First-principles data

Calculations on cubic Ta3VMn4Co8 (Pm-3m) ((111) biaxial strain, ε = +1.5%) with rMS-RPBEl yield a mean density of states in a window of roughly ±0.4 eV centred on EF of 0.508 states/eV per atom, a spin polarization ratio near the Fermi energy of 64.40 % and a maximum spin magnetic moment on a single atom of 3.515 μB.